DFT results

According to GGA-PBEsol, CdAg2SiSeTe3 (Cm, No. 8) (-2.4% (100) biaxial strain) has a strain energy per atom of 7.609 meV/atom and a half-trace of the in-plane stress tensor (compression negative) of -1.702 GPa.
According to r²SCAN, zincblende magnesium telluride (+1.6% (001) biaxial strain) has a strain energy per atom of 2.066 meV/atom and a half-trace of the in-plane stress tensor (compression negative) of 0.591 GPa.